We ran ωB97M-V/SMD//B3LYP-D4 with no outer waters on the [Sn(C2H3N3)(H2O)3]2+ cation in aqueous media (distorted seesaw, singlet, ligand bound by 1 ring N, protonated at ring N; ligand, in any protonation state: 1,2,4-triazole) and found that its Sn-N(ring) bond order (Wiberg) is 0.46, its smallest Sn–O(water) Wiberg bond index (WBI) is 0.26 and its maximum Sn–OH₂ Wiberg bond index is 0.35. We ran ωB97M-V/SMD//B3LYP-D4 with no outer waters on [Sn(C2H3N3)(OH)(H2O)2]⁺(aq) (distorted seesaw, singlet, ligand bound by 1 ring N, protonated at ring N; ligand, in any protonation state: 1,2,4-triazole) and found that its Sn-N(ring) bond order (Wiberg) is 0.39, its Sn–OH Wiberg bond index is 0.65, its smallest Sn–O(water) Wiberg bond index (WBI) is 0.23 and its maximum Sn–OH₂ Wiberg bond index is 0.24.